First-principles data

Pb3Se2Te in C2/m, Immm-type ordering; MACE-MPA-0 (machine-learned potential); energy relative to the ordered C2/m structure: 4.041 meV atom⁻¹
ordered Mg0.5Zn0.5O in P4/mmm; LDA; energy relative to the ordered C2/m structure: -0.794 meV atom⁻¹
Pb4AsTe2Br in P1, Cm order; PBE; energy relative to the ordered C2/m structure: 0.601 meV atom⁻¹
SnZnNa2O4 in P1; r2SCAN0 (remark: doubtful: it includes the strain energy of another functional's geometry); energy relative to the ordered C2/m structure: 16.80 meV atom⁻¹